Within r2SCAN+rVV10, monoclinic K2Ge3Br8 in C2/m is found to have an effective mass of electrons along the crystallographic b axis of 0.34 m₀, an electron effective mass along c of 0.57 m₀ and a conduction-band effective mass along the bc-plane normal of 1.9 m₀.
Within r2SCAN+rVV10, monoclinic C11H14ClNO2 in P21 is found to have an effective mass of electrons along the crystallographic b axis of 2.9 m₀ and an electron effective mass at 5° from [101] of 12 m₀.